DFT results

According to HSE06, monoclinic Be₂Ge₂As₃P in C2, #5 has a formation enthalpy of -0.27 eV/atom.

At the r2SCAN level, La3SnO2 in I4/mmm shows a formation enthalpy of -2.40 eV/atom.

According to r2SCAN, HfZrO in Pmn21 has a formation enthalpy of -1.92 eV/atom.

According to r2SCAN+rVV10, orthorhombic Mg₄CdSe₅ in Cmc2₁, #36 has a formation enthalpy of -1.31 eV/atom.

According to r2SCAN, NaYMg30O32 in P4/mmm has a formation enthalpy of -2.95 eV/atom.

According to r2SCAN+rVV10, Hg12Be3OSe15 in P1 (no spin) has a formation enthalpy of -0.38 eV/atom.

At the r2SCAN level, orthorhombic V₇₂MnGe₂₃N₂₄ in Fmm2, #42 shows a formation enthalpy of -0.80 eV/atom.

At the r2SCAN level, orthorhombic CrHf₁₅N₈ in Imm2, #44 shows a formation enthalpy of -1.27 eV/atom.

According to r2SCAN+rVV10, ilmenite-type ZnGeO₃ in R3̄, #148 has a formation enthalpy of -1.82 eV/atom.

At the r2SCAN level, orthorhombic Dy₂Co₂Ga in Immm, #71 shows a formation enthalpy of -0.35 eV/atom.

According to r2SCAN, LaCuZnP2 in P3m1 has a formation enthalpy of -0.91 eV/atom.

At the r2SCAN+rVV10 level, monoclinic GeTe₂ in P2₁/c, #14 shows a formation enthalpy of -0.02 eV/atom.

According to r2SCAN+rVV10, triclinic NbBr₄Cl in P1̄, #2 has a formation enthalpy of -1.12 eV/atom.

At the r2SCAN+D4 level, trigonal Er₂SbI₂ in P3̄m1, #164 shows a formation enthalpy of -1.46 eV/atom.

According to HSE06, orthorhombic NaCa₂GeO₄F in Pnma, #62 has a formation enthalpy of -2.68 eV/atom.

According to r2SCAN, orthorhombic Mo₁₆Ni₃₁Ir in Fmm2, #42 has a formation enthalpy of -0.05 eV/atom.